Computed values

[r2SCAN+rVV10] BiSnSe₂I (space group No. 11), 119Sn Mössbauer spectrum: δIS (Sn, rel. to CaSnO₃ or SnO₂) = 3.45 mm/s, quadrupole splitting ΔEQ of Sn = -1.12 mm/s, EFG Vzz (Sn) = 12.1 ×10²¹ V/m², electric field gradient asymmetry η at the tin nucleus = 0.86
[r2SCAN] Sr₂PdPt₄As₃ (strontium palladium platinum arsenide) (space group No. 115): unscreened Drude plasma frequency ħω_p = 3.95 eV, minimum principal-axis bare plasma energy ħω_p,min = 2.87 eV, lowest bulk plasmon energy = 13.81 eV, solar energy absorption of an opaque layer = 48 %, luminous transmittance of a 10 nm thick film = 30 %, spectral extent of optical hyperbolicity = 0.00 eV